Calculated properties

MoSnSi (P3212)
functional: MACE-MPA-0 (machine-learned potential)
formation energy: 0.1 eV per atom

Mg8SiGe3 (Pm-3m)
functional: PBE+D3
remark: doubtful: it includes the strain energy of another functional's geometry
formation energy: -0.3 eV per atom

antimony(III) sulfide (Sb2S3) (Pnma), isolated sheet, number of layers: 1
functional: PBE+D3
formation energy: -0.2 eV per atom

HfTeS2 (P2_1/m), isolated sheet, number of layers: 1
functional: RPBE
remark: doubtful: it includes the strain energy of another functional's geometry
formation energy: -1.0 eV per atom